Simulation summary

Q: What does HSE06 with spin–orbit coupling give for conduction electrons in RbScCr₂O₈ [#12]?
A: The Seebeck coefficient α for a doping density of 1e+18/cm³ at 900 K is -743 μV/K, the Seebeck coefficient α for a doping density of 1e+19/cm³ at 900 K is -545 μV/K, the Seebeck coefficient α for a doping density of 1e+20/cm³ at 900 K is -349 μV/K and the Seebeck coefficient α for a doping density of 1e+21/cm³ at 900 K is -170 μV/K.

Task: estimate the HSE06 with spin–orbit coupling result for p-type carriers in Ge₃Sb₂O₉ [#176].
Answer: Seebeck coefficient α for a doping density of 1e+18/cm³ at 600 K 646 μV/K, Seebeck coefficient α for a doping density of 1e+19/cm³ at 600 K 448 μV/K, Seebeck coefficient α for a doping density of 1e+20/cm³ at 600 K 255 μV/K and Seebeck coefficient α for a doping density of 1e+21/cm³ at 600 K 93 μV/K

Task: estimate the r2SCAN+rVV10 result for TeSe₂ [#5] (600 K).
Answer: median mean free path (MFP) of heat-conducting phonons 8.6 nm, median group velocity v_g of the heat carriers 1.8 km s⁻¹ and median heat-carrier lifetime 4.7 ps

Task: estimate the r2SCAN with spin–orbit coupling result for Cu₂CdSnTe₂Se₂ [#42] (remark: The undoped crystal's own electrons and holes change the coefficient by 10 μV/K or more up to 10¹⁹ per cm³ at 300 K, up to 10²⁰ at 600 K and up to 10²⁰ at 900 K, and the second set's often at heavier doping and lower temperature too. Those values, of which some even have their sign reversed, hang on the overlap, and on giving electrons and holes the same relaxation time. r2SCAN can close a real gap. HSE06 gives these bands a gap of 0.39 eV).
Answer: S (undoped, τ ∝ 1/DOS, 300 K) -82 μV/K, S (undoped, τ ∝ 1/DOS, 600 K) -82 μV/K and S (undoped, τ ∝ 1/DOS, 900 K) -75 μV/K

Task: estimate the r2SCAN with spin–orbit coupling result for p-type carriers in Bi₄In₂S₉ [#165] (remark: The undoped crystal's own electrons and holes change the coefficient by 10 μV/K or more up to 10¹⁸ per cm³ at 600 K and up to 10¹⁹ at 900 K, and the second set's often at heavier doping and lower temperature too. Those values hang on the gap, and on giving electrons and holes the same relaxation time. r2SCAN usually makes a gap too narrow. HSE06 gives these bands a gap of 0.86 eV).
Answer: Seebeck coefficient α for a doping density of 1e+18/cm³ at 900 K 56 μV/K, Seebeck coefficient α for a doping density of 1e+19/cm³ at 900 K 370 μV/K, Seebeck coefficient α for a doping density of 1e+20/cm³ at 900 K 214 μV/K and Seebeck coefficient α for a doping density of 1e+21/cm³ at 900 K 72 μV/K

Q: What does r2SCAN give for Ag₂CuPtO₄ [#10] (300 K)?
A: The κ_L,a is 4.5 W/mK, the κ_ph ∥ b is 6.5 W/mK and the c-axis phonon thermal conductivity k_ph is 2.2 W/mK.

Q: What does r2SCAN+rVV10 give for MgZnSe2 [Pmc21] (at 300 K)?
A: The third- to second-order force ratio F_3/F_2 in percent at classical thermal displacements is 22, the four-phonon percentage of the total scattering rate of heat-carrying phonons is 17 and the coherences' conductivity κ_C as a percentage of total lattice thermal conductivity is 1.

Task: estimate the r2SCAN with spin–orbit coupling result for Ba2CaSnSe4 [P2/m].
Answer: intrinsic carrier concentration at 900 K 2.9e+15 per cm³

Task: estimate the HSE06 with spin–orbit coupling result for p-type carriers in Y₃GaO₆ [#36].
Answer: maximum power factor per unit relaxation time (PF/τ) at 300 K 12 ×10¹⁰ W/(m K² s), maximum power factor per unit relaxation time (PF/τ) at 600 K 18 ×10¹⁰ W/(m K² s) and maximum power factor per unit relaxation time (PF/τ) at 900 K 23 ×10¹⁰ W/(m K² s)

Q: What does r2SCAN+rVV10 and HSE06 give for K6MnTe4 [P63mc]?
A: The max. longitudinal piezo coefficient e is 0.40 C m⁻², the highest longitudinal piezoelectric charge constant d is 46.5 pC/N, the maximum shear piezoelectric coefficient d is 48.3 pC/N, the magnitude of the hydrostatic piezoelectric coefficient d_h is 15.5 pC/N, the piezoelectric voltage constant g_33 maximized over crystal orientation is 542 mV m/N and the maximum k_t² is 13.0 %.

Task: estimate the r2SCAN result for Mg₃₁ZnO₃₂ [#221].
Answer: clamped-ion dielectric permittivity ε(∞) 3.04, ionic permittivity 7.00, refractive index n 1.74, Δn 0.000, reflectance in the transparent region below the gap 0.074 and electronic polarisability 57.6 Å³ per formula unit

Task: estimate the r2SCAN result for Sb₃O₄F [#14].
Answer: one-dimensional rms displacement of Sb atoms at 298 K 0.125 Å, one-dimensional rms displacement of O atoms at 298 K 0.139 Å and one-dimensional rms displacement of F atoms at 298 K 0.166 Å

Task: estimate the r2SCAN result for PrP₅ [#11].
Answer: ⟨ω_ph⟩ 264 cm-1, Θ_D from the first moment of the phonon DOS 507 K, max. phononic bandgap width 76 cm-1, zero-point vibrational energy 49.1 meV per atom and c_V(298 K) 0.431 J g⁻¹ K⁻¹

Q: What does r2SCAN with spin–orbit coupling give for conduction electrons in Ga₂Ti₂O₇ [#14]?
A: The Seebeck coefficient α for a doping density of 1e+18/cm³ at 600 K is -788 μV/K, the Seebeck coefficient α for a doping density of 1e+19/cm³ at 600 K is -590 μV/K, the Seebeck coefficient α for a doping density of 1e+20/cm³ at 600 K is -392 μV/K and the Seebeck coefficient α for a doping density of 1e+21/cm³ at 600 K is -193 μV/K.

Q: What does r2SCAN+rVV10 and r2SCAN give for Cd₃Zn₂TeSe₄ [#44]?
A: The mean polar LO phonon energy is 26 meV.

Q: What does r2SCAN and HSE06 give for Ba₂CuTaO₆ [#225]?
A: The max. polar LO freq. is 655 cm-1.